Calculated properties

compound	space group	method	remark	result
KLiSe2	P63/mmc	SevenNet-0 (machine-learned potential)	doubtful: the cell is unstable against strain in DFT	elastic constant C11 29.74 GPa; elastic constant C12 14.99 GPa; elastic constant C13 13.59 GPa; elastic constant C33 36.30 GPa; elastic constant C44 -20.32 GPa
LiBr2F	P4/mmm	WC	doubtful: the cell is unstable against strain in DFT	elastic constant C11 58.29 GPa; elastic constant C12 -10.77 GPa; elastic constant C13 11.47 GPa; elastic constant C33 113.8 GPa; elastic constant C44 -10.47 GPa
WSnS4	P-3m1	PBE+D3(BJ)	-	elastic constant C11 189.1 GPa; elastic constant C12 56.76 GPa; elastic constant C13 8.16 GPa; elastic constant C33 49.22 GPa; elastic constant C44 -0.04 GPa
KNbSe3	R3m	MACE-MPA-0 (machine-learned potential)	doubtful: the cell is unstable against strain in DFT	elastic constant C11 46.05 GPa; elastic constant C12 32.37 GPa; elastic constant C13 16.77 GPa; elastic constant C33 37.01 GPa; elastic constant C44 -8.52 GPa
LaScSn	I4/mmm	PET-OMAD-S (machine-learned potential)	-	elastic constant C11 114.4 GPa; elastic constant C12 7.57 GPa; elastic constant C13 43.67 GPa; elastic constant C33 93.78 GPa; elastic constant C44 -0.44 GPa
beta-NiZn	Pm-3m	PET-OMat-S (machine-learned potential)	-	elastic constant C11 139.9 GPa; elastic constant C12 154.7 GPa; elastic constant C44 105.8 GPa
SiSSe	P3m1	PBE+D3(BJ)	doubtful	elastic constant C11 182.7 GPa
BaZnVO4	I4mm	CHGNet 0.3.0 (machine-learned potential)	-	elastic constant C11 174.2 GPa; elastic constant C12 74.75 GPa; elastic constant C13 37.09 GPa; elastic constant C33 120.1 GPa; elastic constant C44 -2.48 GPa
titania	P42/nmc	DFT-PBEsol	doubtful: the cell is unstable against strain in DFT	elastic constant C11 300.0 GPa; elastic constant C12 331.8 GPa; elastic constant C13 67.77 GPa; elastic constant C33 193.5 GPa; elastic constant C44 -152.1 GPa
yttrium orthoaluminate	R-3c	DFT-PBE	doubtful: the cell is unstable against strain in DFT	elastic constant C11 250.9 GPa; elastic constant C12 264.5 GPa; elastic constant C13 84.75 GPa; elastic constant C33 348.7 GPa; elastic constant C44 110.9 GPa
Re2CoGa	Fm-3m	MACE-MPA-0 (machine-learned potential)	-	elastic constant C11 250.7 GPa; elastic constant C12 308.0 GPa; elastic constant C44 139.3 GPa
Co	Im-3m	DFT-PBE	doubtful: the cell is unstable against strain in DFT	elastic constant C11 204.3 GPa; elastic constant C12 205.3 GPa; elastic constant C44 143.0 GPa
ScLuO3	P-3m1	SevenNet-0 (machine-learned potential)	-	elastic constant C11 269.0 GPa; elastic constant C12 171.1 GPa; elastic constant C13 124.2 GPa; elastic constant C33 190.3 GPa; elastic constant C44 87.01 GPa
Ca2FeTaO6	P4/mmm	PET-OMat-S (machine-learned potential)	-	elastic constant C11 345.6 GPa; elastic constant C12 77.82 GPa; elastic constant C13 80.30 GPa; elastic constant C33 266.7 GPa; elastic constant C44 -743.6 GPa
ordered PtGe0.5Si0.5	P4/mmm	MACE-MPA-0 (machine-learned potential)	-	elastic constant C11 120.2 GPa; elastic constant C12 142.9 GPa; elastic constant C13 115.0 GPa; elastic constant C33 147.6 GPa; elastic constant C44 -23.55 GPa
TlInBi2	P4/mmm	PET-MAD-S 1.6 (machine-learned potential)	-	elastic constant C11 24.47 GPa; elastic constant C12 33.30 GPa; elastic constant C13 20.11 GPa; elastic constant C33 38.88 GPa; elastic constant C44 5.31 GPa